{"compound": "adsorbed NH3 on an unsupported WSe2 monolayer", "system": "molecular adsorption, coverage 0.66 nm⁻²", "method": "r2SCAN+rVV10", "shortest nonbonded N···Se distance between adsorbate N and surface Se [Å]": 3.42, "largest N-H bond length change, adsorbed minus free molecule [Å]": 0.001}
{"compound": "adsorbed NH3 on an unsupported MoSe2 monolayer", "system": "molecular adsorption, coverage 0.66 nm⁻²", "method": "r2SCAN+rVV10", "shortest nonbonded N···Se distance between adsorbate N and surface Se [Å]": 3.39, "largest N-H bond length change, adsorbed minus free molecule [Å]": 0.001}